SnAg4Au (space group C2/m); DFT (LDA); N(E) within ~0.2 eV of EF: 0.278 states/eV per atom
ScLuTe2BrCl (space group Pmm2); rVV10; formation energy from the elements: -1.63 eV atom⁻¹